{"formula": "polar orthorhombic (Pca21) HfO2 with Si on 6.25% of the cation sites", "case": "(111) film at +1% biaxial strain, one quasi-random Hf30Si2O64 cell, uniform polarization reversal through the tetragonal structure", "xc": "PBEsol", "remark": "the same calculation in r2SCAN+rVV10 missed its lab check; the tetragonal structure is distorted; real films switch at far lower fields", "homogeneous-switching coercive field from the path's steepest slope, forward [MV/cm]": 31.6, "intrinsic Ec from the steepest slope of the path (backward) [MV/cm]": 10.4}
{"formula": "polar orthorhombic (Pca21) HfO2 with Sr on 3.12% of the cation sites and compensating vacancies on 1.56% of the O sites", "case": "(111) film at -2% biaxial strain, one quasi-random Hf31SrO63 cell, uniform polarization reversal with oxygen crossing the cation planes, through Pbcm", "xc": "LDA", "remark": "the same calculation in r2SCAN+rVV10 missed its lab check; real films switch at far lower fields", "homogeneous-switching coercive field from the path's steepest slope, forward [MV/cm]": 19.1, "intrinsic Ec from the steepest slope of the path (backward) [MV/cm]": 22.5}
{"formula": "HfO2 (polar orthorhombic, Pca2_1) co-doped with Y on 6.25% and Si on 3.12% of cation sites, with charge-compensating vacancies on 1.56% of the O sublattice", "case": "zero external stress, single Hf29Y2SiO63 SQS cell, concerted ferroelectric switching by O migration across the cation layers via Pbcm", "xc": "r2SCAN", "remark": "the same calculation in r2SCAN+rVV10 missed its lab check; real films switch at far lower fields", "homogeneous-switching coercive field from the path's steepest slope, forward [MV/cm]": 21.7, "intrinsic Ec from the steepest slope of the path (backward) [MV/cm]": 24.4}
{"formula": "polar o-HfO2 with 3.12% of the cations replaced by Ca and 1.56% of the O sites left vacant as compensation", "case": "(001) film, -2% biaxial strain, Hf31CaO63 SQS cell, homogeneous polarization switching via Pbcm with O crossing the cation planes", "xc": "r2SCAN", "remark": "the same calculation in r2SCAN+rVV10 missed its lab check; real films switch at far lower fields", "homogeneous-switching coercive field from the path's steepest slope, forward [MV/cm]": 21.8, "intrinsic Ec from the steepest slope of the path (backward) [MV/cm]": 22.0}
{"formula": "polar orthorhombic (Pca21) HfO2 with La on 3.12% of the cation sites, Al on 3.12% of the cation sites and compensating vacancies on 1.56% of the O sites", "case": "stress-free, one quasi-random Hf30LaAlO63 cell, uniform polarization reversal with the polar and spacer layers swapping roles", "xc": "r2SCAN", "remark": "the same calculation in r2SCAN+rVV10 missed its lab check; another path to the same state is lower; real films switch at far lower fields", "homogeneous-switching coercive field from the path's steepest slope, forward [MV/cm]": 11.0, "intrinsic Ec from the steepest slope of the path (backward) [MV/cm]": 10.8}
{"formula": "Pca2₁ HfO2", "case": "+2% biaxially strained (111) film, homogeneous polarization reversal by polar/spacer layer interchange", "xc": "PBEsol", "remark": "the same calculation in r2SCAN+rVV10 missed its lab check; real films switch at far lower fields", "homogeneous-switching coercive field from the path's steepest slope, forward [MV/cm]": 14.1, "intrinsic Ec from the steepest slope of the path (backward) [MV/cm]": 14.2}
{"formula": "Al,F-codoped polar orthorhombic Hf0.5Zr0.5O2 (Pca2₁) with Al on 12.5% of cation sites and F on 6.25% of anion sites", "case": "zero stress, one Hf14Zr14Al4O60F4 SQS supercell, coherent switching path through the t-phase", "xc": "r2SCAN", "remark": "the same calculation in r2SCAN+rVV10 missed its lab check; a more distorted form of the stress-free polar phase is lower; the tetragonal structure is distorted; real films switch at far lower fields", "homogeneous-switching coercive field from the path's steepest slope, forward [MV/cm]": 25.9, "intrinsic Ec from the steepest slope of the path (backward) [MV/cm]": 16.0}
{"formula": "Nb,N-codoped polar orthorhombic Hf0.5Zr0.5O2 (Pca2₁) with Nb on 6.25% of cation sites and N on 3.12% of anion sites", "case": "zero external stress, single Hf15Zr15Nb2O62N2 SQS cell, concerted ferroelectric switching by O migration across the cation layers via Pbcm", "xc": "r2SCAN", "remark": "the same calculation in r2SCAN+rVV10 missed its lab check; real films switch at far lower fields", "homogeneous-switching coercive field from the path's steepest slope, forward [MV/cm]": 16.1, "intrinsic Ec from the steepest slope of the path (backward) [MV/cm]": 15.6}
{"formula": "wurtzite-type Al0.83Sc0.17N with yttrium substituted on 2.08% of the cation sites", "case": "stress-free, one Al39Sc8YN48 SQS, homogeneous ferroelectric reversal along the path through the layered-hexagonal nonpolar reference", "xc": "r2SCAN", "remark": "the same calculation in r2SCAN+rVV10 missed its lab check; real films switch at far lower fields", "homogeneous-switching coercive field from the path's steepest slope, forward [MV/cm]": 22.0, "intrinsic Ec from the steepest slope of the path (backward) [MV/cm]": 22.3}
{"formula": "wurtzite ZnO with 25% Mg on the cation sublattice, the Mg atoms filling neighboring basal planes in turn", "case": "zero stress, Zn36Mg12O48 supercell, homogeneous polarization switching via the layered hexagonal phase", "xc": "PBEsol", "remark": "the same calculation in r2SCAN+rVV10 missed its lab check; real films switch at far lower fields", "homogeneous-switching coercive field from the path's steepest slope, forward [MV/cm]": 14.8, "intrinsic Ec from the steepest slope of the path (backward) [MV/cm]": 14.8}
{"formula": "wurtzite AlN co-doped with Ca (8.33% of cation sites) and Si (8.33% of cation sites)", "case": "+3% biaxially strained (0001) film, disorder represented by a single Al40Ca4Si4N48 SQS, concerted polarization flip through the flat-layered hexagonal structure", "xc": "r2SCAN", "remark": "the same calculation in r2SCAN+rVV10 missed its lab check; real films switch at far lower fields", "homogeneous-switching coercive field from the path's steepest slope, forward [MV/cm]": 28.3, "intrinsic Ec from the steepest slope of the path (backward) [MV/cm]": 28.5}
{"formula": "wurtzite-type AlN with yttrium substituted on 16.7% of the cation sites", "case": "-1% biaxially strained (0001) film, disorder represented by a single Al40Y8N48 SQS, concerted polarization flip through the flat-layered hexagonal structure", "xc": "LDA", "remark": "the same calculation in r2SCAN+rVV10 missed its lab check; real films switch at far lower fields", "homogeneous-switching coercive field from the path's steepest slope, forward [MV/cm]": 35.9, "intrinsic Ec from the steepest slope of the path (backward) [MV/cm]": 35.4}
{"formula": "Y/Ta co-substituted Pca2₁ Hf0.5Zr0.5O2 (Y on 3.12% of cation sites, Ta on 3.12% of cation sites)", "case": "no applied stress, Hf15Zr15YTaO64 quasirandom supercell (one configuration), homogeneous reversal via polar-spacer layer interchange", "xc": "r2SCAN", "remark": "the same calculation in r2SCAN+rVV10 missed its lab check; another path to the same state is lower; real films switch at far lower fields", "homogeneous-switching coercive field from the path's steepest slope, forward [MV/cm]": 11.8, "intrinsic Ec from the steepest slope of the path (backward) [MV/cm]": 12.7}
{"formula": "polar orthorhombic (Pca21) HfO2 with Gd on 6.25% of the cation sites and Ta on 6.25% of the cation sites", "case": "stress-free, one quasi-random Hf28Gd2Ta2O64 cell, uniform polarization reversal with the polar and spacer layers swapping roles", "xc": "r2SCAN+rVV10", "remark": "this method missed its lab check; another path to the same state is lower; real films switch at far lower fields", "homogeneous-switching coercive field from the path's steepest slope, forward [MV/cm]": 14.7, "intrinsic Ec from the steepest slope of the path (backward) [MV/cm]": 15.0}
{"formula": "polar orthorhombic Hf0.5Zr0.5O2 (space group 29) with a cation-site Ge fraction of 6.25%", "case": "(001) film, 0% biaxial strain, Hf15Zr15Ge2O64 SQS cell, homogeneous polarization switching via the tetragonal phase", "xc": "LDA", "remark": "the same calculation in r2SCAN+rVV10 missed its lab check; the tetragonal structure is distorted; real films switch at far lower fields", "homogeneous-switching coercive field from the path's steepest slope, forward [MV/cm]": 8.7, "intrinsic Ec from the steepest slope of the path (backward) [MV/cm]": 9.9}
{"formula": "wurtzite GaN co-doped with Zn (25% of cation sites) and Si (25% of cation sites)", "case": "stress-free, one Ga24Zn12Si12N48 SQS, homogeneous ferroelectric reversal along the path through the layered-hexagonal nonpolar reference", "xc": "r2SCAN", "remark": "the same calculation in r2SCAN+rVV10 missed its lab check; real films switch at far lower fields", "homogeneous-switching coercive field from the path's steepest slope, forward [MV/cm]": 43.7, "intrinsic Ec from the steepest slope of the path (backward) [MV/cm]": 45.2}
{"formula": "Sc/Ta co-substituted Pca2₁ HfO2 (Sc on 6.25% of cation sites, Ta on 6.25% of cation sites)", "case": "no applied stress, Hf28Sc2Ta2O64 quasirandom supercell (one configuration), homogeneous reversal via polar-spacer layer interchange", "xc": "r2SCAN", "remark": "the same calculation in r2SCAN+rVV10 missed its lab check; real films switch at far lower fields", "homogeneous-switching coercive field from the path's steepest slope, forward [MV/cm]": 20.4, "intrinsic Ec from the steepest slope of the path (backward) [MV/cm]": 19.7}
{"formula": "wurtzite-type AlN with boron substituted on 4.17% of the cation sites", "case": "-1% biaxially strained (0001) film, disorder represented by a single Al46B2N48 SQS, concerted polarization flip through the flat-layered hexagonal structure", "xc": "PBEsol", "remark": "the same calculation in r2SCAN+rVV10 missed its lab check; real films switch at far lower fields", "homogeneous-switching coercive field from the path's steepest slope, forward [MV/cm]": 39.2, "intrinsic Ec from the steepest slope of the path (backward) [MV/cm]": 39.2}
{"formula": "Gd/Ta co-substituted Pca2₁ HfO2 (Gd on 12.5% of cation sites, Ta on 12.5% of cation sites)", "case": "no applied stress, Hf24Gd4Ta4O64 quasirandom supercell (one configuration), homogeneous reversal via polar-spacer layer interchange", "xc": "PBEsol", "remark": "the same calculation in r2SCAN+rVV10 missed its lab check; another path to the same state is lower; real films switch at far lower fields", "homogeneous-switching coercive field from the path's steepest slope, forward [MV/cm]": 11.2, "intrinsic Ec from the steepest slope of the path (backward) [MV/cm]": 11.8}
{"formula": "wurtzite-type ZnO with magnesium substituted on 50% of the cation sites", "case": "-3% biaxially strained (0001) film, disorder represented by a single Zn24Mg24O48 SQS, concerted polarization flip through the flat-layered hexagonal structure", "xc": "LDA", "remark": "the same calculation in r2SCAN+rVV10 missed its lab check; real films switch at far lower fields", "homogeneous-switching coercive field from the path's steepest slope, forward [MV/cm]": 48.1, "intrinsic Ec from the steepest slope of the path (backward) [MV/cm]": 47.0}
{"formula": "wurtzite GaN co-doped with Ca (8.33% of cation sites) and Zr (8.33% of cation sites)", "case": "stress-free, one Ga40Ca4Zr4N48 SQS, homogeneous ferroelectric reversal along the path through the layered-hexagonal nonpolar reference", "xc": "PBEsol", "remark": "the same calculation in r2SCAN+rVV10 missed its lab check; real films switch at far lower fields", "homogeneous-switching coercive field from the path's steepest slope, forward [MV/cm]": 29.4, "intrinsic Ec from the steepest slope of the path (backward) [MV/cm]": 26.5}
{"formula": "polar orthorhombic (Pca21) Hf0.5Zr0.5O2 with Te on 6.25% of the cation sites", "case": "stress-free, one quasi-random Hf15Zr15Te2O64 cell, uniform polarization reversal with oxygen crossing the cation planes, through Pbcm", "xc": "r2SCAN", "remark": "the same calculation in r2SCAN+rVV10 missed its lab check; real films switch at far lower fields", "homogeneous-switching coercive field from the path's steepest slope, forward [MV/cm]": 18.2, "intrinsic Ec from the steepest slope of the path (backward) [MV/cm]": 18.3}
{"formula": "polar orthorhombic (Pca21) HfO2 with 12.5% Ce on the cation sites, the dopants clustered on neighbouring sites", "case": "free of stress, Hf28Ce4O64 per cell, coherent 180° polarization switching through the tetragonal (t) phase", "xc": "r2SCAN+rVV10", "remark": "this method missed its lab check; real films switch at far lower fields", "homogeneous-switching coercive field from the path's steepest slope, forward [MV/cm]": 14.6, "intrinsic Ec from the steepest slope of the path (backward) [MV/cm]": 14.5}
{"formula": "polar orthorhombic (Pca21) HfO2 with Y on 3.12% of the cation sites, Gd on 3.12% of the cation sites and compensating vacancies on 1.56% of the O sites", "case": "stress-free, one quasi-random Hf30YGdO63 cell, uniform polarization reversal with the polar and spacer layers swapping roles", "xc": "r2SCAN+rVV10", "remark": "this method missed its lab check; another path to the same state is lower; real films switch at far lower fields", "homogeneous-switching coercive field from the path's steepest slope, forward [MV/cm]": 16.8, "intrinsic Ec from the steepest slope of the path (backward) [MV/cm]": 14.4}